Calculated properties

formula & space group & method & remark & result \\
\hline
SrMg2Se3 & Immm & DFT-PBEsol & - & bulk modulus 55 GPa \\
Mn$_2$Fe$_2$Ni & I4mm & MEAM (force field) & without LO-TO splitting & highest zone-center phonon 252 cm⁻¹ \\
Ca$_2$O$_2$BrCl$_2$ & C2/m & DFT-PBEsol & - & density of states within about 0.4 eV of the Fermi level 0.333 states/eV per atom; shear modulus (Hill average) 14.30 GPa; Young's modulus (Hill average) 37.76 GPa; highest zone-centre vibration of the computed cell 1053 cm⁻¹; Poisson's ratio (Hill average) 0.320; longitudinal speed of sound in a polycrystal 4.256 km/s \\
Zr3Ti3Zn2Si & P-62m & WC & - & computed band gap 0.00 eV \\